crystal, symmetry, case, functional, remark, result
Sc2AlGa, Fm-3m, -, DFT (LDA), -, K0 88 GPa
CoLi7, "I4/mmm, no. 139", -, DFT (r2SCAN), without LO-TO splitting, top zone-centre optical mode 389 cm^-1
BeZnGe2As4, "I-4, no. 82", +0.5% uniaxial strain along [110], SevenNet-l3i5+D3(BJ) (machine-learned potential), -, volume 21.1 Å^3/atom
TiCuGeSi, "P4/nmm, no. 129", -, hybrid DFT (HSE06), -, mean density of states in a window of roughly ±0.2 eV centred on EF 0.414 states/eV per atom; arithmetic mean of the Voigt and Reuss shear moduli 88.04 GPa; aggregate Young's modulus Y (VRH) 216.9 GPa; elastic stiffness coefficient c11 231.3 GPa; elastic stiffness coefficient c12 102.8 GPa; elastic stiffness coefficient c13 85.13 GPa